Simulation summary

Crystal, Symmetry, System, Functional, Result
CuNi₄La, "P-6m2, hexagonal", -, PBEsol, D(E) averaged from about 0.2 eV below to about 0.2 eV above E_F 0.945 states/eV per atom; electron spin polarization in an energy window around E_F -31.60 %; largest local magnetic moment (spin contribution) 0.185 μB
Ga3PAs2, P3m1, +0.75% biaxial strain in the (0001) plane, SevenNet-0 (machine-learned potential), volume per atom 22.9 Å³/atom